Simulation summary

DD-PBE0 on HSE06 geometries gives V_{N}-Zr_{Al} in AlN (charge 0, spin 1, about Cs symmetry, nucleus: N with 4 Al at 1.87 to 1.91 Å, 3.56 Å from the atom with the most spin, mean of 2 alike) an isotropic part of the nitrogen-14 hyperfine tensor of 8.98 MHz, a dipolar hyperfine coupling T of ¹⁴N (A∥ = A_iso + 2T) of 1.39 MHz and a spin density integrated over the atom's Voronoi cell of 0.060 electrons.
DD-PBE0 on HSE06 geometries gives Li_{Ga}-Ca_{Ga} in GaN (charge -2, spin 1/2, about Cs symmetry, nucleus: N with 3 Ga at 1.88 to 1.89 Å and 1 Li at 2.00 Å, 3.11 Å from the atom with the most spin, mean of 2 alike) an isotropic part of the nitrogen-14 hyperfine tensor of 2.56 MHz, a dipolar hyperfine coupling T of ¹⁴N (A∥ = A_iso + 2T) of 1.38 MHz, an e²Qq/h (¹⁴N) of -2.12 MHz and a spin density integrated over the atom's Voronoi cell of 0.024 electrons.
r2SCAN on HSE06 geometries predicts that Al on Si's site next to F on O's site in Si2N2O (Cmc21) (charge -1, spin 1/2, about C1 symmetry, nucleus: N with 3 Si at 1.72 to 1.75 Å, 1.75 Å from the atom with the most spin) (remark: this charge is never the stable one; in a test radical the isotropic part was over 25% off the all-electron value) has an isotropic part of the nitrogen-14 hyperfine tensor of 9.11 MHz and a dipolar hyperfine coupling T of ¹⁴N (A∥ = A_iso + 2T) of 1.10 MHz.
PBEsol on HSE06 geometries gives V_{B}-O_{N} in h-BN (P63/mmc) (at the measured lattice, charge 0, spin 1, about C2v symmetry, nucleus: N with 2 B at 1.40 Å, with the most spin, mean of 2 alike) an isotropic part of the nitrogen-14 hyperfine tensor of 31.0 MHz, a dipolar hyperfine coupling T of ¹⁴N (A∥ = A_iso + 2T) of 19.0 MHz, an e²Qq/h (¹⁴N) of 3.87 MHz and a spin density integrated over the atom's Voronoi cell of 0.785 electrons.
PBEsol on HSE06 geometries gives the Pd_{Si} defect in beta-Si3N4 (P63/m) (charge 0, spin 1, about C1 symmetry, nucleus: N with 2 Si at 1.68 to 1.69 Å and 1 Pd at 2.05 Å, 2.05 Å from the atom with the most spin) (remark: the ground state is unsure) an isotropic part of the nitrogen-14 hyperfine tensor of 16.5 MHz, a dipolar hyperfine coupling T of ¹⁴N (A∥ = A_iso + 2T) of 5.60 MHz, an e²Qq/h (¹⁴N) of -2.12 MHz and a spin density integrated over the atom's Voronoi cell of 0.279 electrons.